Ca2Pd2Ag (space group C2/m); PBEsol; density of electronic states g(E) within roughly 0.4 eV on either side of the Fermi level: 0.347 states/eV per atom; highest Gamma-point phonon wavenumber of the calculated cell: 219.7 cm⁻¹
AlGaHgS₃Se (space group P1); PBEsol; enthalpy of formation: -0.7 eV atom⁻¹